compound & symmetry & system & method & remark & equilibrium activation energy of diffusion by V vacancies, from its most stable site (V-rich) [eV] & equilibrium activation energy of diffusion by V vacancies, from its most stable site (N-rich) [eV] \\
\hline
VN & P-6m2 & dissolved Co, rich limits set by the pure elements or spontaneous vacancies, ignoring other compounds & PBEsol on r2SCAN geometries & the same calculation in r2SCAN missed its lab check & 6.93 & 4.17 \\